## V_O–2H complex near the interface of the HfO2/SiO2 stack with Si0.75Ge0.25(001) strained to Si, within the amorphous SiO2 network, 1.3 Å beyond interface 1, where the upper (001) surface of Si0.75Ge0.25 joins it
TASK results
remark: one site in one model; one charge is only metastable; the passivant doesn't stay bonded at the defect; its depth differs with its charge; the same calculation in HSE06 missed its lab check
transition level above valence band of Si0.75Ge0.25 (+2/+1): 1.26 eV
transition level above valence band of Si0.75Ge0.25 (+1/0): -3.86 eV